{"compound": "reaction Ru(cymene)(chd)* → Ru(cyclo[C(CH(CH2)(CH3))CHCHC(CH3)CHCH])(chd)* + H* on Ru(10-15)", "system": "chd: 1,3-cyclohexadiene, cymene: p-cymene", "method": "harmonic transition-state theory on optB88-vdW//rev-vdW-DF2", "remark": "the same calculation in rev-vdW-DF2 missed its lab check on barriers; an adsorbate's ring lies on the surface, and has nearly left its metal", "log10 of the forward rate constant in s⁻¹ (200 °C)": 5.3, "log10 of the forward rate constant in s⁻¹ (300 °C)": 6.5, "log10 of the forward rate constant in s⁻¹ (400 °C)": 7.4, "log10 of the backward rate constant in s⁻¹ (300 °C, per site at unit coverages)": 7.4}
{"compound": "the reaction Ir(acac)(CO)2* → Ir(CH3C(O)CC(CH3)O)(CO)2* + H* on Ir(111) precovered with 3.7 NH per nm²", "system": "1.61 nm² cell, acac: acetylacetonate", "method": "harmonic transition-state theory on rev-vdW-DF2", "remark": "this method missed its lab check on clean surfaces' barriers; the layer has a lower arrangement that the search missed; the barrier may be far too high, as the path may not begin at the reactant's lowest pose; the search may have missed a lower arrangement of the layer; may be too fast, as any rise to the separated fragments isn't counted", "log10 of the forward rate constant in s⁻¹ (200 °C)": 2.9, "log10 of the forward rate constant in s⁻¹ (300 °C)": 4.6, "log10 of the forward rate constant in s⁻¹ (400 °C)": 5.8, "log10 of the reaction probability per collision from the gas (300 °C, if the layer doesn't block it)": 0.0}
{"compound": "elementary step MoBr₄* + * → MoBr₃* + Br* on Mo₅Si₃(110) with Si termination", "method": "harmonic transition-state theory on rev-vdW-DF2", "remark": "this method missed its lab check on barriers; it probably has a faster way to split; no saddle was found on the path", "log10 of the forward rate constant in s⁻¹ (200 °C)": 9.0, "log10 of the forward rate constant in s⁻¹ (300 °C)": 9.8, "log10 of the forward rate constant in s⁻¹ (400 °C)": 10.3, "log10 of the backward rate constant in s⁻¹ (300 °C, per site at unit coverages)": -9.1, "log10 of the reaction probability per collision from the gas (300 °C)": 0.0}
{"compound": "the reaction (CH3)3CNH2* → CH3C(CH2)(CH3)NH2* + H* on Rh(111) precovered with 2.5 Me-amd per nm²", "system": "1.57 nm² cell, Me-amd: N,N'-dimethylacetamidinate", "method": "harmonic transition-state theory on optB88-vdW//rev-vdW-DF2", "remark": "the same calculation in rev-vdW-DF2 missed its lab check on clean surfaces' barriers; may be too fast, as any rise to the separated fragments isn't counted", "log10 of the forward rate constant in s⁻¹ (200 °C)": 5.0, "log10 of the forward rate constant in s⁻¹ (300 °C)": 6.3, "log10 of the forward rate constant in s⁻¹ (400 °C)": 7.2}
{"compound": "O loss from MoO₂(acac)2* to give MoO(acac)2*, with O left adsorbed, on Mo(321) already covered by 5.4 adsorbed Si per nm²", "system": "1.67 nm² cell, acac: acetylacetonate", "method": "harmonic transition-state theory on optB88-vdW//rev-vdW-DF2", "remark": "the same calculation in rev-vdW-DF2 missed its lab check on clean surfaces' barriers; may be too fast, as any rise to the separated fragments isn't counted", "log10 of the forward rate constant in s⁻¹ (200 °C)": 10.8, "log10 of the forward rate constant in s⁻¹ (300 °C)": 11.0, "log10 of the forward rate constant in s⁻¹ (400 °C)": 11.2, "log10 of the reaction probability per collision from the gas (300 °C)": 0.0}
{"compound": "elementary step CH₃F* + * → CH₃* + F* on NiAl(100) with Al termination", "method": "harmonic transition-state theory on r2SCAN+rVV10//rev-vdW-DF2", "remark": "the same calculation in rev-vdW-DF2 missed its lab check on barriers; a structure isn't fully relaxed; the program warned about an electronic state", "log10 of the forward rate constant in s⁻¹ (200 °C)": 11.2, "log10 of the forward rate constant in s⁻¹ (300 °C)": 11.6, "log10 of the forward rate constant in s⁻¹ (400 °C)": 11.9, "log10 of the backward rate constant in s⁻¹ (300 °C, per site at unit coverages)": -17.5, "log10 of the reaction probability per collision from the gas (300 °C)": 0.0}
{"compound": "reaction Ni(CH2CHCH2)(Cp)* → Ni(CH2CHCH)(Cp)* + H* on Si-terminated NiSi2(111) precovered with 2.6 N(CH3)2 per nm²", "system": "lateral cell area: 1.15 nm²", "method": "harmonic transition-state theory on RPBE//rev-vdW-DF2", "remark": "may be too fast, as any rise to the separated fragments isn't counted; the reactant is unbound in this method, so this means little", "log10 of the forward rate constant in s⁻¹ (200 °C)": 0.8, "log10 of the forward rate constant in s⁻¹ (300 °C)": 3.0, "log10 of the forward rate constant in s⁻¹ (400 °C)": 4.6}
{"compound": "conversion of the adsorbed copper complex Cu(dmap)2 into Cu(CH₃N(CH₃)CH₂CH(CH₂)O)(dmap)* + H* on Al-terminated θ-CuAl₂(001) bearing 5.5 C₂H₅ per nm²", "system": "1.83 nm² cell, dmap: 1-dimethylamino-2-propoxide", "method": "harmonic transition-state theory on rev-vdW-DF2", "remark": "this method missed its lab check on clean surfaces' barriers; the surface itself rearranges; the layer rearranges into a higher form than its reference, and a lower one may exist; an adsorbed state may be short-lived; it may split as it lands; may be too fast, as any rise to the separated fragments isn't counted", "log10 of the forward rate constant in s⁻¹ (200 °C)": -0.7, "log10 of the forward rate constant in s⁻¹ (300 °C)": 1.8, "log10 of the forward rate constant in s⁻¹ (400 °C)": 3.6}